DFT results

transition-state theory on r2SCAN+rVV10 gives the reaction C6H9* + H2O → hexyne + OH* at a full inhibitor layer of 3-hexyne (bound by hexyne → C6H9* + ½ H2; 3.2 per nm²) on pristine Ru(0001) (at a gas pressure of 10 Pa, in a 1.57 nm² simulation cell) (remark: this method missed its lab check on layers' densities and losses; a higher saddle may lie on the way; the loss may only thin the layer) a log10 of the net rate per site in s⁻¹, ignoring competing reactions (150 °C) of -18.8, a log10 of the net rate per site in s⁻¹, ignoring competing reactions (250 °C) of -13.7, a log10 of the net rate per site in s⁻¹, ignoring competing reactions (350 °C) of -10.3 and a log10 of the net rate per site in s⁻¹, ignoring competing reactions (450 °C) of -7.8.
CCSD(T)//ωB97X-D3(BJ) predicts that the gas-phase dissociative ionization e⁻ + Te(vinyl)Cl → Te(vinyl)⁺ + Cl + 2 e⁻ (remark: not checked against measurements) has a thermochemical threshold energy at 0 K of 10.84 eV.
transition-state theory on r2SCAN+rVV10 predicts that bis(ethylcyclopentadienyl)ruthenium adsorbed on a full inhibitor layer of trichloro(propyl)silane (bound by Si(nPr)Cl3 + H* → SiC3H7Cl2* + HCl; 2.6 per nm²) on amorphous Si3N4 with surface densities of 4.3 NH2 and 4.3 NH per nm² (cell footprint 1.16 nm²) (remark: not checked against measurements; one patch of a glass that a learned potential made; the slab has a lower form; with estimated vibrations) has a Arrhenius activation energy of molecular desorption (250 °C) of 0.73 eV, a log10 of the prefactor of molecular desorption in s⁻¹ (250 °C) of 18.2, a log10 of the rate constant of molecular desorption in s⁻¹ (150 °C) of 9.5, a log10 of the rate constant of molecular desorption in s⁻¹ (250 °C) of 11.2 and a log10 of the rate constant of molecular desorption in s⁻¹ (350 °C) of 12.3.
r2SCAN predicts that the CsCl-type RuSi(110) / 3.3 O atoms per nm² / CsCl-type RuSi(110) junction (listed from the bottom up, close-packed rows parallel) (remark: an idealized interface; a lower structure may exist) has a mean Bader charge of the interlayer's O atoms of -1.60 e, a shortest O-Si distance of 1.72 Å and a shortest O-Ru distance of 2.30 Å.
HSE06 (partly with r2SCAN force constants) + T-matrix and Boltzmann transport predicts that F on O's site in MgO (space group Fm-3m) (charge +1, no free-carrier scattering) (remark: the same calculation in r2SCAN missed its lab check on dopants that give free carriers; the defect's scattering is probably a little low) has a threshold defect concentration (lowering the lattice thermal conductivity at 300 K by 10%) of 1.2e+20 cm⁻³.
r2SCAN+rVV10 predicts that a Cl atom (in Cl3Hf; bonded to Hf, and to Zr of the surface; Cl-Hf 2.52 Å, Cl-surface Zr 2.73 Å) of the adsorbed product of the step HfCl4 → HfCl3* + Cl* on pristine (-111) facet of m-ZrO2 (adsorption density 0.75 nm⁻²) (remark: the product may have lower forms) has a height above the adsorbate-free surface's top heavy atom of 1.6 Å.
PBE0-D3(BJ) predicts that gaseous Hf(NMe2)3(NSi2H6) (NSi2H6: disilylamido) has a shortest Hf-N distance (centre to ligand) of 2.018 Å, a longest Hf-N distance (centre to ligand) of 2.088 Å, an intrinsic atomic orbital charge on the central Hf of 1.38 e and a Bader charge on the central Hf of 2.45 e.
ωB97X-D3(BJ) predicts that gaseous AsH(iPr)⁻ (singlet, anion of: hydrido(isopropyl)arsenic) has a Hirshfeld charge on the As atom of -0.54 e, a Hirshfeld charge on the lone H on the central As of -0.09 e and a Hirshfeld charge on the isopropyl ligand of -0.36 e.
B2GP-PLYP-D3(BJ)//ωB97X-D3(BJ) predicts that the symmetric cleavage of gas-phase B2Br4 to give BBr2 + BBr2 (parent molecule: diboron tetrabromide) (remark: not checked against measurements) has a bond dissociation energy at 0 K of 4.31 eV.
r2SCAN with HSE06 band edges + a hydrogenic model with r2SCAN's band mass predicts that P on Ge's site in GeSi3 (space group P-4m2) (an ordered alloy, in the growth that favours it most, with chemical potentials relative to the elements of -0.36 eV for P and 0 eV for Ge) (remark: not checked against measurements) has a formation energy with Fermi level at valence band top (charge 0) of 0.70 eV.
RPBE//rev-vdW-DF2 gives RhB (space group P63/mmc) (remark: not checked against measurements) a harmonic enthalpy of formation at 298 K of -0.412 eV/atom.
DD-r2SCAN gives substitutional selenium on the oxygen site (Se_O) in low quartz (silica) (net magnetization 2 μB (q = +2), 1 μB (q = +1), metastable geometry for q = +1) (remark: the spin is unsure; such barriers missed their lab check, and real ones can be far lower) a classical capture barrier from the configuration-coordinate curves (hole capture at charge +1) of 1.28 eV and a Marcus capture barrier (hole capture at charge +1) of 1.04 eV.